DFT results

Q: What does PBE give for an isolated sheet of CaH$_{2}$O$_{2}$ (biaxially strained in plane by +1.5%)?
A: The CBM depth below vacuum is 1.24 eV.

Q: What does HSE06@PBE give for an isolated sheet of GaTe?
A: The CBM depth below vacuum is 3.48 eV.